[transition-state theory on RPBE//r²SCAN+rVV10] α-cristobalite SiO2(101) surface with 4.9 single silanol groups/nm², reaction O-AlMeCl* + N2O → O-AlCl(OMe)* + N2 (oxidant's insertion; following O-H* + AlMe2Cl → O-AlMeCl* + CH4; the grafted Al is bonded to one O and one OH of the surface), 1.63 nm² cell (remark: not checked against measurements): log10 of the barrier-crossing rate in s⁻¹ per vacant site from the gas phase at 100 °C and 1 Torr = -23.7, log10 of the barrier-crossing rate in s⁻¹ per vacant site from the gas phase at 200 °C and 1 Torr = -18.1, log10 of the barrier-crossing rate in s⁻¹ per vacant site from the gas phase at 300 °C and 1 Torr = -14.5, log10 of the barrier-crossing rate in s⁻¹ per vacant site from the gas phase at 400 °C and 1 Torr = -11.9